DFT results

Calculations on a single Co adatom on Pd-substituted Al(111) (Pd in 1/4 of the top layer) with transition-state theory on PBEsol with r²SCAN+rVV10's prefactor (remark: not checked against measurements; the adatom is metastable, as it's lower once it enters or rearranges the surface; functionals disagree on its spin; the added element's arrangement is assumed) yield a rate per path of exchange with a surface atom (25 °C) of 2000 s⁻¹, a rate per path of exchange with a surface atom (100 °C) of 160000 s⁻¹, a rate per path of exchange with a surface atom (250 °C) of 2.4e+07 s⁻¹ and a rate per path of exchange with a surface atom (400 °C) of 3.9e+08 s⁻¹. With transition-state theory on r²SCAN+rVV10, we obtain for a tantalum adatom on rhodium (100) (remark: this method missed its lab check on barriers; the adatom is metastable, as it's lower once it enters or rearranges the surface; the program warned about an electronic state; the prefactor is assumed, and may be tenfold off) a rate per path of exchange with a surface atom (25 °C) of 8e-08 s⁻¹, a rate per path of exchange with a surface atom (100 °C) of 0.00063 s⁻¹, a rate per path of exchange with a surface atom (250 °C) of 17 s⁻¹ and a rate per path of exchange with a surface atom (400 °C) of 5100 s⁻¹. Calculations on a bismuth adatom on copper (100) with transition-state theory on PBEsol with r²SCAN+rVV10's prefactor (remark: the same calculation in r2SCAN+rVV10 missed its lab check on barriers; the prefactor is assumed, and may be tenfold off) yield a rate per path of exchange with a surface atom (25 °C) of 8.7e-06 s⁻¹, a rate per path of exchange with a surface atom (100 °C) of 0.026 s⁻¹, a rate per path of exchange with a surface atom (250 °C) of 240 s⁻¹ and a rate per path of exchange with a surface atom (400 °C) of 37000 s⁻¹.